Calculated properties

Within DFT-r2SCAN, Ti₅Si₃ (P6₃/mcm, hexagonal) (Mn5Si3-type structure, in tension along [2-1-10], other stresses relaxed) (remark: run without spin, though a magnetic state lies lower at the highest stress) is found to have a bond distance r_Ti–Si (bond with the largest elongation, ε_tensile = 12.5%) of 2.813 Å, a bond distance r_Ti–Si (bond with the largest elongation, ε_tensile = 15%) of 2.872 Å, a bond distance r_Ti–Si (bond with the largest elongation, ε_tensile = 17.5%) of 2.935 Å, a bond distance r_Ti–Si (bond with the largest elongation, ε_tensile = 20%) of 3.036 Å and a bond distance r_Ti–Si (bond with the largest elongation, ε_tensile = 22.5%) of 3.158 Å.
Within ωB97X-D3(BJ), gaseous Ni((CH3)3CNH)Cp is found to have a dipole moment of 0.77 D.
Within LC-ωPBE-D3(BJ)/SMD//B3LYP-D4, the aqueous oxidation of the Si-H bond of Si(SiH3)(OH)2-H (a cluster model of silicon) by H2O2 with HCl (3 further explicit waters, etchant at 1 mol/L, its parts already together, multistep oxidation) (remark: this method missed its lab check; the change with temperature is unreliable) is found to have a common logarithm of the transition-state theory (TST) rate per bond per second with 1 molar pre-associated etchant at 80 °C of -6.6.
Substitutional Y on the Si site in zincblende SiGe (an ordered alloy, charge 0, spin 1/2, about Cs symmetry, nucleus: Ge with 3 Si at 2.37 to 2.39 Å and 1 Y at 2.82 Å, part of the defect and with the most spin) was studied in DD-PBE0 on HSE06 geometries (remark: sensitive to the k-mesh; rough, as it's sensitive to the k-mesh; the isotropic part lacks core polarization), where its isotropic ⁷³Ge hyperfine constant equals -82.4 MHz and its uniaxial part (A∥ − A_iso)/2 of the Ge-73 hyperfine tensor equals -14.4 MHz.
OH⁻ attack on the Si-O bond of the Si(OH)₃-OAl(OH)₃⁻ cluster, a model of Al silicate, in water (3 further explicit waters, etchant at 1 mol/L, associative path) was studied in PBE0-D3(BJ)/SMD//B3LYP-D4 (remark: this method missed its lab check; continuum solvation is poor at so high a charge; includes the metal's uptake of water; the metal may hold too few waters; forms with a further bridge, which can be much lower, were left out), where its product-complex free energy at 25 °C, referenced to the free reactants equals 9.0 kJ/mol.
Within DFT-r2SCAN, substitutional Ag on the Zn site in ZnO (charge -1) is found to have an off-centre shift of silver relative to the lattice site of 0.15 Å.
Within DFT-PBEsol, HfO₂ in the polar orthorhombic Pca2_1 structure with Se substituted on 1.56% of the anion sites (stress-free, Hf32O63Se cell, uniform polarization reversal with oxygen crossing the cation planes, through Pbcm) (remark: not checked against measurements) is found to have a polarisation switching barrier of 144.8 meV per formula unit, an energy difference between the reversed and initial states at fixed dopant positions of 0.1 meV per formula unit and a c-axis spontaneous polarization, half the polarization change on switching of 64.7 μC/cm2.
Substitutional B on the Mg site in MgO (net spin 1 μB at charge 0 and 0 μB at charge -1) was studied in DD-r2SCAN (remark: a lower electronic state was found; other motions may carry the capture; one vibration describes it poorly; such barriers missed their lab check, and real ones can be far lower), where its ΔEb for h⁺ capture (Marcus), initial charge state -1 equals 2.32 eV.
Within PBEsol on HSE06 geometries, Mg on Al's site next to Si on Al's site in alpha-Al2O3 (R-3c) (charge +1, spin 1/2, about C1 symmetry, nucleus: O with 3 Al at 1.87 to 2.05 Å and 1 Mg at 2.33 Å, with the most spin) is found to have a ¹⁷O A_iso of -24.2 MHz, an axial component of the ¹⁷O hyperfine tensor, (A∥ − A_iso)/2 of -72.2 MHz, a CQ(¹⁷O) of -6.84 MHz and a net spin within the atom's Voronoi cell of 0.469 electrons.
Within harmonic transition-state theory on r2SCAN+rVV10//rev-vdW-DF2, Si₃H₈* dissociation to SiH₃SiH₂SiH₂* and H* on CH₃-precovered (10.3 nm⁻²), Si-terminated C54-TiSi₂(111) (1.36 nm² cell) (remark: the same calculation in rev-vdW-DF2 missed its lab check on clean surfaces' barriers; the layer has a lower arrangement that the search missed; the surface itself rearranges; the layer rearranges into a lower form than its reference; may include a further rebuilding of the surface; the barrier may be too low, as DFT didn't follow the whole path) is found to have a log10(sr) at 300 °C, with sr the reactive sticking coefficient without blocking by the layer of -16.0.
The band of the Si-Si stretch of SiH bonded to two Cl and Si (mixed with the symmetric Si-Cl stretch of Cl bonded to Si; motion of the slab's own bonds; one mode per cell) at the reacting site after the step SiH2Cl2(g) → SiHCl2* + H* (at the two atoms of one dimer (bare Si and bare Si)) on 2×1 reconstruction of clean Si₀.₂₅Ge₀.₇₅(001) (2.5 nm² cell) was studied in rev-vdW-DF2 (remark: not checked against measurements; the product may have lower forms), where its infrared band strength per cell for out-of-plane polarisation equals 6.4 km/mol.
the dissociation of adsorbed SiCl₄ into adsorbed SiCl₃ and Cl on CO-precovered Co/Si-terminated CoSi(100) (3.4 CO/nm²) (1.17 nm² cell) was studied in harmonic transition-state theory on r2SCAN+rVV10//rev-vdW-DF2 (remark: the same calculation in rev-vdW-DF2 missed its lab check on clean surfaces' barriers; any barrier to entering the layer is left out; DFT didn't follow the whole path; the slab's lower magnetic state isn't used; may be too fast, as any rise to the separated fragments isn't counted), where its log10(sr) at 300 °C, with sr the reactive sticking coefficient without blocking by the layer equals -0.6.
Within r2SCAN+rVV10, the reaction Si-C + HCl → Si-Cl + H-C of one molecule with one Si-C bond in Si₄₂C₁₀O₆₄ model of amorphous silicon oxycarbide containing 9 at.% carbon and no hydrogen (at one 1.97 Å bond picked for a low transition state, with the attacked Si bonded to 2 O and 2 C, and the leaving C to 4 Si at angles of 84°, 104° and 129° to the bond, in the product) (remark: the glass is a bond-switching model) is found to have a Bader charge on the attacked Si atom of 3.01 e, an AIM charge on the departing carbon atom of -2.18 e, a Bader effective charge of the Cl atom originating from the molecule of -0.71 e and a Bader charge of the transferred hydrogen of 0.09 e.
Re_4 supported on β-Si₃N₄ (10-10) with 4.5 NH₂ per nm² and 4.5 NH per nm² (lowest form found, unreacted with the surface) was studied in DFT-PBEsol (remark: the same calculation in r2SCAN+rVV10 missed its lab check; may include a change of the surface itself; rests on an intact structure that is metastable against reacting with the surface), where its average adatom–adatom binding energy per atom of the cluster, isolated-adatom reference (positive = attractive) equals 4.29 eV, its E/atom above the bulk metal equals 3.82 eV, its cluster binding energy per atom with respect to atoms in vacuum (> 0 if bound) equals 4.96 eV and its energy cost of dividing into two surface-bound clusters with 2 and 2 atoms equals 5.66 eV.
The reaction O-H* + TiCl4 → O-TiCl3* + HCl (first ligand exchange) on hydroxylated rutile-SnO₂(110) carrying 4.7 terminal OH nm⁻² and 4.7 bridging OH nm⁻² (1.29 nm² cell) was studied in r2SCAN+rVV10 (remark: not checked against measurements; sensitive to the slab's thickness), where its binding energy before reaction (negative if bound) equals -1.03 eV, its energy of the separated products relative to the separated reactants equals -0.51 eV and its reaction energy ΔE, separated reactants → adsorbed products (before desorption) equals -0.52 eV.
Within DD-r2SCAN, substitutional As on the Ga site in β-Ga₂O₃ (C2/m, monoclinic) (on the Ga site with 6 O neighbours at a mean 2.00 Å, net spin 1 μB at charge +1 and 0 μB at charge 0, in a metastable form at charge +1) (remark: one charge is never the lowest (negative U); the host also self-traps holes; such values missed their lab check) is found to have a full width at half maximum of the emission band at 0 K for hole capture at charge 0 of 0.53 eV.